Calculated properties

compound; system; theory; remark; result
bare m-ZrO2(-111) surface; O atom (bonded to N, and to Zr of the surface) of intact adsorbed N2O, θ = 0.75 nm⁻²; r2SCAN+rVV10; -; "d(O–N) 1.19 angstrom; O–Zr bond length to the surface 2.54 angstrom; vertical position with respect to the top non-H surface atom prior to adsorption 1.3 angstrom"
intermediate of the gas-phase silylation Ir(hfac)(CO)2 + Si2H6 → Ir(SiH3)(CO)2 + SiH3OC(CF3)(CHC(CF3)(O)); "singlet, whose only reacting bonds are the old Ir-O and the new Ir-Si; hfac: hexafluoroacetylacetonate"; ωB97M-V//ωB97X-D3(BJ); not checked against measurements; H − H(separated reactants) at 298 K -85.6 kJ/mol